When BrClSr [R-3m, rhombohedral] ((11-20) biaxial strain, ε = +0.5%) is calculated with r2SCAN meta-GGA, the c is 25.43 Å, the ρ is 3.578 g cm⁻³, the average nearest-neighbor distance is 3.032 Å, the shortest Cl–X distance (X in the first shell) is 2.977 Å, the maximum first-shell bond length around chlorine is 3.100 Å and the lattice strain Δd/d0 of the (11-20) planes is -0.531 %.